At the LAK on r2SCAN geometries level, an In atom (bonded to 6 O; 3.42 Å from the defect) at interstitial H (charge -1; as H on metal; nearest metals Ga at 1.6 Å, In at 2.7 Å, Ga at 2.7 Å, Ga at 2.9 Å and Zn at 2.9 Å) in underdense amorphous InGaZnO4 of density 5.24 g/cm³ (remark: such values missed their lab check, which had only other elements; a learned potential made the glass; usually not the lowest form at this charge; the sign means little, as η is near 1) shows a C_Q (e²qQ/h) of ¹¹⁵In of 246 MHz.